Calculated properties

[HSE06 on r2SCAN geometries] interstitial Sc in amorphous Si2N2O, q = +2, midgap Fermi level, mean over the most stable site in each supercell (remark: not checked against measurements; a learned potential made the glass; charge or spin leaves the guest in some cells; the guest binds to a flaw of the glass in some cells; the glass settled further in some cells): dissolution energy with respect to a free Sc atom = -3.76 eV
[r2SCAN ΔSCF on HSE06 geometries] SiO2 on (1-100) 4H-SiC, C atom (bonded to 1 H at 1.09 Å and 3 Si at 1.88 Å; bonded to the added H; 4.0 Å into the 4H-SiC from the interface) at interstitial H (charge +1; 2.9 Å into the 4H-SiC from the interface) in a stack (remark: atoms' shifts narrowly missed their lab check; one small model of the interface): C 1s chemical shift relative to the same atom in the absence of the defect = 0.89 eV
[PBEsol on r2SCAN+rVV10 geometries] a shorted capacitor of wurtzite AlN (0001) between Ti-ended TiN(111) electrodes, 8 cation planes thick, rock-salt TiN strained to fit the film, abrupt single-domain model, with 1 N added for each outermost cation at its top interface, at the top electrode (remark: the same calculation in r2SCAN+rVV10 missed its lab check; an electrode reconstructed; includes any change in the interface's bonding): change in the interfacial barrier EC − EF on ferroelectric switching (P away from minus toward the electrode) = 0.64 eV
[PBEsol] bare ruthenium (0001) substrate, band of the rock of CH3 bonded to Si (mixed with the rock of CH3 bonded to Ru and Si; the lower in wavenumber of 2 such; one mode per cell) at the reacting site before the step SiMe3* → SiMe2* + Me* (earlier: SiMe3(NMe2) dissociates at its bond to NMe2), 1.0 nm² surface cell (remark: not checked against measurements): out-of-plane IR intensity per cell = 1.2 km/mol
[PBE0-D3(BJ)/SMD//B3LYP-D4] B–O bond scission by HF(aq) in the B(OH)2-OSi(OH)3 cluster model of borosilicate glass, associative pathway, 2 additional explicit waters, etchant concentration 1 mol/L (remark: this method missed its lab check): Δ‡G at 25 °C (greatest increase from the reactants or any preceding local minimum) = 57.6 kJ/mol, log10 of the Eyring rate constant per bond (s⁻¹) at 25 °C and 1 M etchant = 2.7
[r2SCAN] wurtzite AlN (P63mc), Ga on Al's site next to Ga on Al's site, charge 0: Q_N (Bader, single atom at r = 1.2 Å from the defect centre) = -2.02 e, Q_N (Bader, single atom at r = 2.1 Å from the defect centre) = -2.21 e, avg. Bader charge (2 N sites, 2.5 Å from defect center) = -2.21 e, Q_Al (Bader, single atom at r = 2.7 Å from the defect centre) = 2.41 e, avg. Bader charge (2 N sites, 3.1 Å from defect center) = -2.21 e, Q_N (Bader, single atom at r = 3.3 Å from the defect centre) = -2.22 e
[r2SCAN ΔSCF] amorphous InZnO_x (In/Zn = 1/1), In atom (neighbours O at 2.12, 2.17, 2.19, 2.20, 2.22 and 2.36 Å; nearest metal Zn at 3.02 Å), defect-free, melt-quenched sample 6 (remark: not checked against measurements; a learned potential made the glass): In 3d chemical shift in binding energy, referenced to the average of all In sites in the defect-free film = -0.07 eV
[rev-vdW-DF2] MoOBr(ads) → MoO(ads) + Br(ads) on tetragonal MoSi2(110) (Mo/Si termination) (remark: this method puts whole depositions too far uphill): energy change of the surface reaction, each species adsorbed on its own = 1.22 eV
[binary-encounter-Bethe (BEB) theory on G0W0 levels//ωB97X-D3(BJ)] gaseous InCl2(OSiMe3), name: dichloro(trimethylsiloxo)indium (remark: not checked against measurements): Maxwellian EII rate coefficient at kT_e = 2 eV = 4.1e-16 m³/s, Maxwellian EII rate coefficient at kT_e = 3 eV = 4.1e-15 m³/s, Maxwellian EII rate coefficient at kT_e = 5 eV = 3e-14 m³/s, Maxwellian EII rate coefficient at kT_e = 10 eV = 1.7e-13 m³/s
[ωB97M-V/C-PCM//B3LYP-D4] cleavage of the Si–Si bond in the Si cluster model Si(SiH3)(OH)2-SiH3 by aqueous OH⁻, associative pathway, 2 additional explicit waters, etchant concentration 1 mol/L (remark: this method missed its lab check): Gibbs free energy of the product complex relative to the separated reactants at 25 °C = -137.1 kJ/mol
[harmonic transition-state theory on RPBE//rev-vdW-DF2] the reaction Rh(C2H4)2(acac)* → Rh(C2H4)(acac)* + C2H4* on Rh(111) precovered with 10.2 O per nm², 1.57 nm² cell, acac: acetylacetonate (remark: includes a transfer of charge that depends on the cell, and is probably overstated; may be too fast, as any rise to the separated fragments isn't counted; the reactant is unbound in this method, so this means little): log10 k_fwd (s⁻¹) at 200 °C = 9.1, log10 k_fwd (s⁻¹) at 300 °C = 10.4, log10 k_fwd (s⁻¹) at 400 °C = 11.3
[LAK on r2SCAN geometries] a-InGaZnO (In:Ga:Zn = 5:1:3), Zn atom (bonded to 5 O; 2.30 Å from the defect) at interstitial H (charge -1; as a hydroxyl; nearest metals Zn at 2.3 Å, In at 2.6 Å, Ga at 2.8 Å, In at 2.9 Å and Zn at 3.0 Å) (remark: such values missed their lab check; a learned potential made the glass; it may ionize in a larger cell; metals trap two of the electrons, and in HSE06 such forms are almost never as stable as charge +1): C_Q(⁶⁷Zn) = -11.6 MHz
[r2SCAN] Ag (metallic silver) (Fm-3m), pure shear stress on the (110) plane in the [001] direction: E_strain at shear strain γ = 1.4% = 0.4 meV atom⁻¹, E_strain at shear strain γ = 3.5% = 2.8 meV atom⁻¹, E_strain at shear strain γ = 7% = 11.3 meV atom⁻¹, E_strain at shear strain γ = 10.5% = 25.3 meV atom⁻¹, E_strain at shear strain γ = 14% = 43.8 meV atom⁻¹
[LDA] (Ca, Hf) co-doped layered hexagonal AlN with 8.33% Ca and 8.33% Hf on the cation sites, layers held flat, in-plane lattice fixed to that of wurtzite (0001) at +3% biaxial strain, one Al40Ca4Hf4N48 special quasirandom structure (remark: the same calculation in HSE06 missed its lab check): calculated band gap Eg (counting any defect levels) = 1.8 eV
[harmonic transition-state theory on optB88-vdW//rev-vdW-DF2] reaction Co(CO)2* → Co(CO)* + CO* on Al/Co-terminated CoAl(110) precovered with 5.5 AlCl per nm², supercell area of 0.91 nm² (remark: the same calculation in rev-vdW-DF2 missed its lab check on clean surfaces' barriers; the layer rearranges into a higher form than its reference, and a lower one may exist; no saddle, as the path falls straight to the products): log10 k_fwd (s⁻¹) at 200 °C = 12.2, log10 k_fwd (s⁻¹) at 300 °C = 12.2, log10 k_fwd (s⁻¹) at 400 °C = 12.3
[DD-PBE0 on HSE06 geometries] m-zirconium(IV) oxide, Cl-for-O substitution adjacent to an Y-for-Zr substitution (Cl_O–Y_Zr), charge -1, spin 1/2, on the O site with 3 Zr at a mean 2.09 Å, about C1 symmetry, nucleus: O with 4 Zr at 2.15 to 2.29 Å, 3.76 Å from the atom with the most spin: ¹⁷O isotropic hyperfine coupling constant = -0.67 MHz, A_dip(¹⁷O) (A∥ = A_iso + 2A_dip) = -2.40 MHz, ¹⁷O quadrupole coupling constant = -0.46 MHz, net spin within the atom's Voronoi cell = 0.023 electrons